Simulation summary

| Crystal | Symmetry | Case | Functional | Remark | Result |
|---|---|---|---|---|---|
| Cs2PdHgBr6 (cesium palladium mercury bromide) | I4/mmm | - | PBEsol | doubtful: two programs disagree under PBEsol | optical reflectivity at a wavelength of 589 nm 28.14 %; imaginary refractive index (589 nm) 1.406 |
| RhNiCu3Al5 intermetallic | P4mm | - | LDA | doubtful: it includes the strain energy of another functional's geometry | E_form -0.49 eV per atom |
| C16H48Ge4Ga2P2 | P-1 | - | r2SCAN+rVV10 | - | CBM effective mass 0.50 m_0 |
| Mg2Cu3ZnS6 (magnesium copper zinc sulfide) | P2/m | - | PET-OMAD-S (machine-learned potential) | - | lowest ω_opt(Γ) (< 0 if imaginary) -25.61 1/cm |
| LiIBr2 | P63/mmc | - | PBEsol | - | elastic tensor component C44 -2.63 GPa |
| YIr2GeP | I4mm | - | MACE-MPA-0 (machine-learned potential) | - | volume 16.7 Å³/atom |
| Ta2Ir5RuAl4 intermetallic | I4/mmm | - | HSE06 | - | volume 14.0 Å³/atom |
| CsRb2I3Br6 | C2/m | - | HSE06 | - | calculated minimum direct band gap 3.017 eV |
| Ag4SiGeS6 | Cm | at 2 GPa | PBEsol | - | CBM effective mass 0.17 m_0 |
| Sc4FeZn3 intermetallic | P4/mmm | - | PBEsol+SOC | - | DOS within ~0.2 eV of EF 0.784 states/eV per atom |
| PtCoNi14 intermetallic | Amm2 | - | EAM (force field) | - | bulk elastic modulus 177 GPa |
| Zr4PSe5 | C2/m | +2.4% (001) biaxial strain, out-of-plane dimension fixed | HSE06 | doubtful | DOS within ~0.2 eV of EF 0.258 states/eV per atom |
| WPd9Au2 | I4/mmm | - | PBEsol | - | volume 15.0 Å³/atom |
| MgZn5S4Se2 | P3m1 | pressurized to 3 GPa | evGW0@PBEsol | - | calculated minimum direct band gap 3.071 eV |
| Na2LaSbTe3S | Pm | - | r2SCANh | - | calculated minimum direct band gap 2.154 eV |
| Co5Al7 | Amm2 | - | HSE06 | doubtful | volume 13.5 Å³/atom |
| Rh2CoPtAl4 intermetallic | R-3m | biaxially strained by +2% in the (0001) plane | LDA | - | total magnetic moment per atom 0.10 μB/atom |
| YSi2 | Cmcm | - | BEEF-vdW | - | DOS within ~0.2 eV of EF 0.464 states/eV per atom |
| Si5Sn | Cmmm | - | PBEsol | - | theoretical density 4.273 g/cc; average nearest-neighbor distance ⟨dNN⟩ 2.607 Å; a-axis lattice constant 4.708 Å; b-axis length 9.233 Å; c-axis length 4.633 Å; ⟨d⟩ from the Si site to its 12 NNs 2.910 Å |
| δ-WN | P-6m2 | +6.75% [0001]/[1-100] shear strain | PBEsol | - | calculated band gap 0.00 eV |
| HfTiMn2Cu8Ga4 | I4/mmm | - | r2SCAN | - | volume 13.5 Å³/atom |
| HfSe (hafnium selenide) | P63/mmc | - | HSE06 | - | DOS within ~0.2 eV of EF 0.183 states/eV per atom |
| NiPd5C2 (nickel palladium carbide) | C2 | - | r2SCAN-L | - | calculated band gap 0.00 eV |
| Cr2FeCo9N3 (chromium iron cobalt nitride) | P-3m1 | - | PBEsol | - | volume 10.1 Å³/atom |
| Rh2MnSe6 (rhodium manganese selenide) | C2/m | - | r2SCAN | - | DOS within ~0.2 eV of EF 0.300 states/eV per atom; spin polarization ratio near the Fermi energy -6.37 %; largest atomic spin magnetic moment 2.958 μB |
| MgBeHg4Se6 (magnesium beryllium mercury selenide) | P3m1 | - | r2SCAN | - | calculated band gap 0.00 eV |
| Ti2PtNiCu2Al2 | P-4m2 | - | BEEF-vdW | - | E_form -0.57 eV per atom |
| NaCuSe (sodium copper selenide) | Cmme | biaxially strained by -2% in the (001) plane | HSE06 | - | calculated minimum direct band gap 3.171 eV; median optical excitation energy 6.108 eV |
| In3AlN2As2 | Cm | - | AM05 | - | calculated band gap 0.00 eV |
| TiPt3S8 (titanium platinum sulfide) | P-3m1 | - | rev-vdW-DF2 | - | volume 18.6 Å³/atom |
| CuPt2AgAl4 | Cmmm | - | r2SCAN | - | volume 14.5 Å³/atom |
| KHgPS4 | I-4 | - | HSE06 | - | volume 30.4 Å³/atom |